Formula & Symmetry & Method & Result \\
\hline
BaRh$_2$GaAs & I4mm & r2SCAN meta-GGA & lattice parameter a 4.201 Å; c 12.10 Å; volumetric mass density 7.586 g/cm³; mean distance to the closest neighbouring atom 2.629 Å; shortest Rh–X distance (X in the first shell) 2.422 Å; distance from Rh to its farthest first-shell neighbor 2.455 Å \\
Al$_2$Ni$_3$In & R$\bar{3}$m & HSE06 hybrid DFT & theoretical band gap 0.00 eV \\
ZrIrNiSi$_2$ & I$\bar{4}$m2 & HSE06 hybrid DFT & mean atomic volume 14.4 A^3/atom \\
Re2FeSn3 & Cmmm & r2SCAN meta-GGA & magnetic moment 0.53 Bohr magnetons per atom \\